Computed values

formula, symmetry, case, functional, remark, result
ZrTi4Se10, "P-3m1, No. 164", at 4 GPa, LDA, -, density of states within about 0.4 eV of the Fermi level 0.378 states/eV per atom
Zr2MnCu, "Immm, No. 71", "(001)-plane biaxial strain: +3%, cell clamped out of plane", r2SCAN, -, "density of states within about 0.4 eV of the Fermi level 0.835 states/eV per atom; energy relative to the unstrained cell 27.33 meV/atom; mean in-plane stress, positive in tension 8.402 GPa"
Os2PO5, "I41/amd, No. 141", "uniaxially strained by -3% along [001], zero transverse strain", BLYP, -, density of states within about 0.4 eV of the Fermi level 0.125 states/eV per atom
CaAuZn, "Pnma, No. 62", -, PBEsol, -, density of states within about 0.4 eV of the Fermi level 0.524 states/eV per atom
Mg4Hg2STe5, "P3m1, No. 156", at 3 GPa, PBEsol, -, density of states within about 0.4 eV of the Fermi level 0.291 states/eV per atom
Mn6C2O, "P-421m, No. 113", -, HSE12, -, density of states within about 0.4 eV of the Fermi level 0.261 states/eV per atom; spin polarisation near the Fermi level -32.70 %; largest spin moment on one atom 3.825 μB
Pd5AuAgIn5, "Cm, No. 8", +0.5% biaxial strain parallel to (100), r2SCAN, -, "density of states within about 0.4 eV of the Fermi level 0.371 states/eV per atom; energy relative to the unstrained cell 0.616 meV/atom; mean in-plane stress, positive in tension 0.876 GPa"
TaHf7N4, "P3m1, No. 156", -, r²SCAN+SOC, -, density of states within about 0.4 eV of the Fermi level 0.522 states/eV per atom
ScTi2VO6, "R3, No. 146", "R3-ordered, unlike-pair fraction 88%", PBEsol, -, density of states within about 0.4 eV of the Fermi level 0.484 states/eV per atom; spin polarisation near the Fermi level -6.80 %; largest spin moment on one atom 1.862 μB
Y2FeCoGe4, "C2, No. 5", Amm2 site ordering, HSE06, -, density of states within about 0.4 eV of the Fermi level 0.476 states/eV per atom
MnCo2Ni9, "P4/mmm, No. 123", at 4 GPa, LDA+SOC, doubtful, density of states within about 0.4 eV of the Fermi level 1.374 states/eV per atom
RuIrNi2Cu8, I4/mmm, -, HSE06, -, density of states within about 0.4 eV of the Fermi level 0.469 states/eV per atom